Simulation summary

LiOH [P4/nmm], sheet, 4 layers thick | r²SCAN+D3(BJ) (remark: doubtful) | average layer spacing d$_{avg}$: 4.144 Å
MoTe2 [P21/m] | PBE+D3(BJ) | average layer spacing d$_{avg}$: 6.583 Å
SnTa$_{2}$Se$_{6}$ [C2/m] | PBE+D3(BJ) | average layer spacing d$_{avg}$: 5.828 Å
Ta$_{2}$PdS$_{4}$Se$_{2}$ [Cm] | PBE+D3(BJ) | average layer spacing d$_{avg}$: 5.862 Å
HfZrSe4 [P21/m] | PBE+D3(BJ) | average layer spacing d$_{avg}$: 6.050 Å
SnCuO$_{2}$ [P4mm], sheet, 2 layers thick | PBE+D3(BJ) (remark: doubtful) | average layer spacing d$_{avg}$: 4.380 Å
SnTaS$_{2}$Se$_{2}$ [P2/m] | PBE+D3(BJ) | average layer spacing d$_{avg}$: 5.787 Å
HfSeS [Cm] | r²SCAN+D3(BJ) | average layer spacing d$_{avg}$: 6.079 Å
BiSb$_{3}$Te$_{6}$ [Cm] | PBE+D3(BJ) | average layer spacing d$_{avg}$: 9.984 Å
ZrHf$_{2}$Se$_{6}$ [C2/m] | PBE+D3(BJ) | average layer spacing d$_{avg}$: 6.069 Å
BiSbN$_{2}$F$_{2}$ [C2/c] | PBE+D3(BJ) | average layer spacing d$_{avg}$: 5.878 Å
Bi2InSbTe6 [Pm] | r²SCAN+D3(BJ) | average layer spacing d$_{avg}$: 10.32 Å
ZrSSe [Cm] | rVV10 | average layer spacing d$_{avg}$: 6.034 Å
SnTiS$_{4}$ [C2/m] | PBE+D3(BJ) | average layer spacing d$_{avg}$: 5.561 Å
WSTe [Cm] | PBE+D3(BJ) | average layer spacing d$_{avg}$: 6.734 Å
Nb$_{2}$PdS$_{6}$ [C2/m] | PBE+D3(BJ) | average layer spacing d$_{avg}$: 5.677 Å
ScInTe$_{3}$ [Cm] | PBE+D3(BJ) | average layer spacing d$_{avg}$: 9.921 Å
In6Se3Te2S [Cm] | PBE+D3(BJ) | average layer spacing d$_{avg}$: 8.466 Å
In3GaSe4 [Cm] | PBE+D3(BJ) | average layer spacing d$_{avg}$: 8.232 Å
SnPb$_{2}$O$_{3}$ [P2$_{1}$/m] | rev-vdW-DF2 | average layer spacing d$_{avg}$: 4.996 Å
SnHfS$_{2}$Se$_{2}$ [Pm] | PBE+D3(BJ) | average layer spacing d$_{avg}$: 5.976 Å
TiHfS$_{2}$Se$_{2}$ [P2/m] | PBE+D3(BJ) | average layer spacing d$_{avg}$: 5.825 Å
SnZrS$_{2}$Se$_{2}$ [Pm] | r²SCAN+D3(BJ) | average layer spacing d$_{avg}$: 6.077 Å
Nb$_{2}$InScS$_{4}$Se$_{4}$ [Cm] | PBE+D3(BJ) | average layer spacing d$_{avg}$: 5.828 Å
GaInSe$_{2}$ [C2/m] | PBE+D3(BJ) | average layer spacing d$_{avg}$: 4.429 Å
BiSbS$_{3}$ [C2/m] | PBE+D3(BJ) | average layer spacing d$_{avg}$: 9.106 Å
TaVTe$_{4}$ [P2/m] | PBE+D3(BJ) | average layer spacing d$_{avg}$: 6.475 Å
CuCa$_{2}$O$_{2}$Br$_{2}$ [I4/mmm], sheet, 2 layers thick | PBE+D3(BJ) (remark: doubtful) | average layer spacing d$_{avg}$: 8.567 Å
TaMoS2Se2 [Pm] | PBE+D3(BJ) | average layer spacing d$_{avg}$: 6.043 Å
Hf$_{3}$Se$_{5}$Te [Cm] | PBE+D3(BJ) | average layer spacing d$_{avg}$: 6.206 Å
WSSe [Cm] | PBE+D3(BJ) | average layer spacing d$_{avg}$: 6.248 Å
Sb$_{3}$GaSe$_{4}$Te$_{2}$ [Cm] | r²SCAN+D3(BJ) | average layer spacing d$_{avg}$: 9.680 Å